{"compound": "clean anatase TiO₂(101)", "system": "Si atom (in F3Si; bonded to 3 F, and to O of the surface) of reacted SiF4 (split into F3Si (on O and Ti) and F (on Ti)), adsorbate coverage of 0.86 per nm²", "method": "r2SCAN on r2SCAN+rVV10 geometries", "remark": "other products may be lower", "Bader atomic charge q(Si) in the electronic ground state [e]": 3.25, "Si Bader charge (core-hole state, incl. hole charge) [e]": 3.57, "increase in the adsorbate's Bader electron population with the core hole (an overestimate of the charge transfer)": 0.31}
{"compound": "bare Al(111)", "system": "O atom (in CO; bonded to C) of the adsorbed product of the step W(CO)6 → W(CO)5* + CO*, coverage 0.91 per nm²", "method": "r2SCAN ΔSCF on r2SCAN+rVV10 geometries", "remark": "its lab check passed, but had no case like this; the product may have lower forms", "O 1s binding energy (referenced to the Fermi level, calibrated to one measured line) [eV]": 532.68}
{"compound": "GaSb", "space_group": "F-43m", "system": "Sb recoil, 4 Ga nearest neighbours, 144-atom supercell at 0 K, initial velocity ~3° from [110] and 33° from the vector to one of those neighbours, aimed to pass 0.2 Å from the Sb atom 4.3 Å ahead", "method": "r2SCAN molecular dynamics", "peak kinetic energy of any non-PKA atom (17.2 eV recoil) [eV]": 4.5}
{"compound": "bare Cu(111) surface", "system": "C atom (bonded to O and 2 C; one of 2 alike) of intact adsorbed acetylacetone (enol), adsorbate coverage of 1.14 per nm²", "method": "RPBE ΔSCF on r2SCAN+rVV10 geometries", "remark": "not checked against measurements", "core-level C 1s binding-energy shift (relative to C bonded to O and 2 C in gaseous Hacac, C-O 1.25 Å, C-C 1.43 to 1.50 Å, after adding the adsorbate-free surface's work function) [eV]": -2.33}
{"compound": "F⁻ attack on Si(OH)₂F-OH with Si–O bond breaking in aqueous medium", "system": "associative attack at 1 molar etchant, with 3 more water molecules included explicitly", "method": "LC-ωPBE-D3(BJ)/SMD//B3LYP-D4", "remark": "this method missed its lab check", "Gibbs free energy of association of the separated reactants into the reactant complex at 25 °C [kJ/mol]": 7.7, "free energy ΔG of the reaction intermediate referenced to infinitely separated reactants (adduct, 25 °C) [kJ/mol]": 9.2, "Gibbs free energy of the product complex relative to the separated reactants at 25 °C [kJ/mol]": 28.1}
{"compound": "amorphous Ga-Zn oxide (Ga:Zn = 5:1)", "system": "Ga atom (bonded to 5 O at 1.87 to 1.98 Å), defect-free, quenched sample 7", "method": "r2SCAN meta-GGA", "remark": "such values missed their lab check; a learned potential made the glass", "C_Q(⁷¹Ga) [MHz]": 13.9, "quadrupolar asymmetry": 0.16}
{"compound": "isolated Bi adatom on Rh(111) at an A step (square microfacet)", "method": "transition-state theory on r2SCAN+rVV10 with PBEsol's prefactor", "remark": "this method missed its lab check on barriers; the slab's magnetism may be an artefact; the prefactor is assumed, and may be tenfold off", "single-path rate of adatom descent at the step via atomic exchange at 25 °C [s⁻¹]": 0.36, "single-path rate of adatom descent at the step via atomic exchange at 100 °C [s⁻¹]": 120, "single-path rate of adatom descent at the step via atomic exchange at 250 °C [s⁻¹]": 91000, "single-path rate of adatom descent at the step via atomic exchange at 400 °C [s⁻¹]": 3.6e+06}
{"compound": "interstitial Ni in amorphous MgAl₂O₄", "system": "average of the lowest-energy sites of the cells", "method": "DD-PBE0 on r2SCAN geometries", "remark": "not checked against measurements; a learned potential made the glass; charge or spin leaves the guest in some cells; this method may prefer other sites", "(3+/2+) triple donor level above the valence band [eV]": 0.97}
{"compound": "polar orthorhombic (Pca21) ZrO2 with In on 6.25% of the cation sites and compensating vacancies on 1.56% of the O sites", "system": "(111) film at 0% biaxial strain, one quasi-random Zr30In2O63 cell, uniform polarization reversal through the tetragonal structure", "method": "HSE06 on r2SCAN+rVV10 geometries", "calculated E_gap (at the transition state) [eV]": 5.01}
{"compound": "α-cristobalite SiO₂(101) with 4.9 Q3 silanols (single Si-OH) per nm²", "system": "reaction O-WCl4* + H2O + H2O → O-WCl3(OH)* + HCl + H2O (co-reactant's ligand exchange; following O-H* + WCl5 → O-WCl4* + HCl; the grafted W is bonded to one O and one OH of the surface), slab model with a 1.63 nm² lateral cell", "method": "transition-state theory on HSE06-D3(BJ)//r2SCAN+rVV10 with a ωB97M-V cluster correction", "remark": "r2SCAN+rVV10 missed its lab check on barriers; a higher saddle may lie on the way; a lower path may exist; the products lie above the transition state; the saddle may be that of another motion", "log10 of the rate constant in s⁻¹ from the adsorbed state at 100 °C": -1.9, "log10 of the rate constant in s⁻¹ from the adsorbed state at 200 °C": 1.8, "log10 of the rate constant in s⁻¹ from the adsorbed state at 300 °C": 4.1, "log10 of the rate constant in s⁻¹ from the adsorbed state at 400 °C": 5.8}
{"compound": "amorphous InGaZnO4 of low density (5.53 g/cm³)", "system": "O atom (neighbours In at 2.05 Å (which has 5 O), In at 2.08 Å (5 O), In at 2.13 Å (6 O); 2.53 Å from the defect) at an O vacancy with one H 2.7 Å away (charge -1; as H on metal; the missing O was bonded to 1 Ga and 2 Zn; the metals nearest to the vacant site are Ga at 1.4 Å, Zn at 1.8 Å, Ga at 2.9 Å, Zn at 3.4 Å and Ga at 3.7 Å)", "method": "HSE06 on r2SCAN geometries", "remark": "such values missed their lab check; a learned potential made the glass; metals trap two of the electrons, and in HSE06 such forms are almost never as stable as charge +1", "NQCC C_Q for ¹⁷O [MHz]": 5.76, "quadrupolar asymmetry": 0.30}
{"compound": "(11-20) 180° domain boundary of R3c LiTaO₃", "system": "180° Y wall under +3% basal-plane biaxial strain", "method": "DFT (PBEsol)", "remark": "not checked against measurements", "domain wall formation energy per unit area [mJ/m²]": 56.7, "barrier to domain-wall propagation by one step, whole wall moving together [mJ/m²]": 14.2, "domain-to-domain polarization change, ΔP [μC/cm²]": 107.3}